| Crystal | Method | Pt-O bond length in the first product (bond formed by the reaction) [Å] | Mayer bond order of the new Pt-O bond in the first product | First product's Hirshfeld charge on platinum [e] | H-Cl bond length in the second product (bond formed by the reaction) [Å] | MBO of the newly formed H–Cl bond in product 2 |
|---|---|---|---|---|---|---|
| gas-phase reaction of PtCl2(CO)2 with CH3CH(CH3)OH to form Pt(CH3CH(CH3)O)Cl(CO)2 by proton transfer and HCl elimination | ωB97X-D3(BJ) | 1.96 | 0.73 | 0.37 | 1.28 | 0.99 |